ordered Sn0.875Ge0.125S0.25Se0.5Te0.25 (I4mm); r2SCANh (remark: doubtful: it includes the strain energy of another functional's geometry); mixing energy relative to Sn4SSe2Te and Ge4SSe2Te in the P4mm structure: -2.040 meV atom⁻¹